First-principles data

Calculations on a surface Hf atom (bonded to 6 O; 0.9 Å below the adsorbate-free surface's top heavy atom) beside reacted acetylacetone (enol) (split into C5H7O2 (on Hf) and H (on O)) on bare (001) surface of monoclinic HfO2 (coverage = 0.95/nm2) with r²SCAN+rVV10 (remark: the surface is metastable, as it has a lower form; other products may be lower) yield a minimum Hf–O bond length of 2.04 Å and a longest Hf–O bond length of 2.22 Å.